Simulation summary

Formula & Space group & Case & Method & Remark & Result \\
\hline
clean Mo(110) surface & - & H2O adsorbed on a full inhibitor layer of bis(dimethylamino)dimethylsilane (bound by SiMe2(NMe2)2 → SiC6H17N2* + ½ H2; 2.0 per nm²), surface cell area 1.54 nm², p = 10 Pa & transition-state theory on r²SCAN+rVV10 & this method missed its lab check on layers' densities and losses; includes a rearrangement of the surface & log10 of the equilibrium fractional coverage by the intact molecule, ignoring reactions (250 °C) -9.2 \\
clean Cu(111) surface & - & surface Cu atom (bonded to 9 Cu, and to In of the adsorbate; level with the adsorbate-free surface's top heavy atom; one of 3 alike) beside reacted InCl3 (split into ClIn (on Cu) and 2 × Cl (on Cu)), 1.14 nm⁻² coverage & r²SCAN+rVV10 & other products may be lower & shortest bond length Cu-Cu 2.47 Å; longest bond length Cu-Cu 2.56 Å; bond length Cu-In (to the adsorbate) 2.58 Å \\
iodine adatom on the (110) surface of tungsten & - & - & rev-vdW-DF2 & this method missed its lab check & adsorption energy (negative if bound) -3.64 eV; formation energy (against HI(g) and H2(g)) -2.51 eV \\
non-crystalline In-Zn oxide of metal composition In:Zn = 1:3 & - & O atom (bonded to 1 In and 3 Zn; 3.73 Å from the defect) at interstitial H (charge -1; as a hydroxyl; nearest metals Zn at 2.2 Å, In at 2.4 Å, Zn at 2.5 Å, In at 2.6 Å and Zn at 2.6 Å) & HSE06 on r²SCAN geometries & such values missed their lab check; a learned potential made the glass; it may ionize in a larger cell; metals trap two of the electrons, and in HSE06 such forms are almost never as stable as charge +1; includes a lasting rearrangement of the glass & quadrupole coupling C_Q of ¹⁷O 1.20 MHz \\
gaseous AlO2⁺ & - & singlet, rearranged, cation of: aluminium dioxide & ωB97X-D3(BJ) & a ground state's spin is unsure & shortest Al-O distance 1.802 Å; O-Al-O angle 44 degrees \\
B20 PtAl & P2$_{1}$3, #198 & (111) single crystal, in-plane transport perpendicular to [10-1], fully diffuse surface scattering (p = 0) & r²SCAN + a Boltzmann size-effect model & not checked against measurements; its bulk resistivity comes from a calculation that missed its lab check; leaves out conduction by topological surface states & square-wire resistivity at 295 K (5 nm wide) 92.8 μΩ cm; square-wire resistivity at 295 K (10 nm wide) 58.2 μΩ cm; square-wire resistivity at 295 K (20 nm wide) 40.3 μΩ cm \\
a 2-atom Au cluster on Si(100)-(2×1), with one H on each dimer atom & - & lowest form found, including any reaction with the surface & HSE06+D3(BJ)//r²SCAN+rVV10 & the same calculation in r2SCAN+rVV10 missed its lab check; it reacts with the surface, and a lower structure may well be missing & binding energy per atom against isolated adatoms (positive if bound) 0.50 eV; binding energy per atom against free atoms (positive if bound) 2.57 eV \\
the gas-phase dissociative electron attachment e⁻ + MoOF2 → MoOF⁻ + F & - & - & CCSD(T)//ωB97X-D3(BJ) & not checked against measurements; some of this molecule's thresholds have a large triples correction & thermochemical threshold energy at 0 K 4.14 eV \\